crystal & symmetry & system & functional & result \\
\hline
Sc(MeCp) adsorbed on Al/Sc-terminated Al3Sc(111) & - & - & rev-vdW-DF2 & net Bader charge on the adsorbate 0.78 e; work function change on adsorption (one adsorbate per 1.16 nm²) -0.58 eV; highest harmonic wavenumber of the adsorbate 3135 cm-1 \\
SiC & F-43m & extrinsic stacking fault on (111), repeated every 48 Å & HSE06 on r2SCAN geometries & calculated band gap without the fault 2.226 eV \\